Simulation summary

Q: What does GGA-PBEsol give for B5Al2P4As3 (R3m, rhombohedral)?
A: The Debye temperature derived from elastic moduli is 547.3 K.

Q: What does TASK give for calcium palladium oxide (CaPdO3) (Cmcm, orthorhombic)?
A: The me* is 1.15 m0.

Q: What does mBEEF give for Pt3Au2 intermetallic (P-3m1, trigonal)?
A: The enthalpy of formation is 0.07 eV atom⁻¹.

Q: What does HSE06 hybrid DFT give for manganese iridium telluride (MnIrTe) (F-43m, cubic)?
A: The calculated band-gap energy is 0.00 eV.